DFT (PBEsol) predicts that the (101̄0) face of Au₂CuSn₃ (P3̄m1) (t_film = 3.7 Å) has a surface energy of 0.67 J/m2.
rev-vdW-DF2 predicts that TaNbC (P3m1) has a density of states within about 0.2 eV of the Fermi level of 0.285 states/eV per atom.
DFT (PBE) predicts that the (112̄0) face of hexagonal perovskite CsMgCl₃ (t_film = 11.2 Å) has a surface energy of 0.14 J/m2.
DFT (PBE) gives the (112̄0) face of CuPt-type GaAs₀.₅Sb₀.₅ (t_film = 6.3 Å) (remark: doubtful: it includes the strain energy of another functional's geometry) a surface energy of 0.49 J/m2.
MACE-MPA-0 (machine-learned potential) gives GeCu₂O₄ (I4̄2m) (remark: without LO-TO splitting) a top optical phonon of 623 cm-1.
DFT (PBEsol) predicts that a neutral B interstitial in YB6 (Pm-3m) (28-atom cell, Y-rich) (remark: doubtful: it includes the strain energy of another functional's geometry) has a defect formation energy of 3.82 eV.
DFT (PBEsol) predicts that NdNi₂Si₂ (I4/mmm) has a net moment of 0.68 μB/atom.
DFT (PBEsol) predicts that Hf₂ZrCN₂ (Fmm2) has a lattice constant a of 4.546 Å, a lattice constant b of 4.547 Å, a lattice constant c of 13.69 Å, a density of 11.46 g/cm³, a mean distance to the nearest neighbour of 2.260 Å and a mean distance from Zr to its 6 nearest neighbours of 2.281 Å.
hybrid DFT (HSE06) gives the (010) face of GeSi₃C₃Sn (Cm) (t_film = 10.3 Å) a computed band gap of 0.00 eV.
DFT (PBE) predicts that CoCuSi4 (R-3m) (remark: doubtful: it includes the strain energy of another functional's geometry) has an energy of formation of -0.09 eV/atom.
HSEsol predicts that 3R-MoSSe (R3m) has a computed smallest direct gap of 2.253 eV.
DFT (PBE) predicts that the (010) face of TaTiO₄ (Cmmm) (t_film = 3.4 Å) has a computed band gap of 0.27 eV.